## cubic PbS(100) deposited on tetragonal Ga2AsP(100) [zincblende (110)]
r2SCAN+rVV10 results
work of separation per unit area: 0.448 J m⁻²
shortest film–substrate distance: 2.34 angstrom
dipole potential step across the interface: -0.888 eV